Calculated properties

NdIrSi3 [I4mm]; r2SCAN; average imaginary part of the interband relative permittivity (800–2500 nm): 27
RbTmSeS [R3m]; r²SCAN+rVV10; hole effective mass in the ab plane: 0.55 mₑ; hole eff. mass (c direction): 4.5 mₑ
Bi$_{2}$Hf$_{3}$Ni$_{4}$Sb$_{2}$ [I$\bar{4}$2m]; r²SCAN shifted to the HSE06 gap; refractive index for 589 nm light polarised normal to the c axis: 5.09; refractive index for 589 nm light polarised parallel to the c-axis: 5.08
AlLa$_{5}$Zn$_{4}$ [P4/mmm]; r2SCAN; stiffness coefficient c$_{11}$: 70.4 GPa; stiffness coefficient c$_{12}$: 37.4 GPa; stiffness coefficient c$_{13}$: 38.8 GPa; stiffness coefficient c$_{33}$: 69.5 GPa; stiffness coefficient c$_{44}$: 36.2 GPa; stiffness coefficient c$_{66}$: 38.9 GPa